DFT results

rhombohedral As$_{2}$Te$_{3}$ / HSE06 with spin-orbit coupling / SOC-included electronic gap at the HSE06 level: 0.22 eV / E$_{inv}$ (HSE06, negative for inverted bands): 0.25 eV
HfTe$_{5}$ in Cmcm / HSE06 with spin-orbit coupling / SOC-included electronic gap at the HSE06 level: 0.00 eV / HSE06 topological band gap: 0.00 eV